Computed values

When the reaction star-C4* → CCC* + C* on Ru(0001) (star-C4: three bare carbon atoms around a fourth) is calculated with r2SCAN+rVV10//rev-vdW-DF2 (remark: not checked against measurements), the reaction energy (each species adsorbed separately) is -0.83 eV.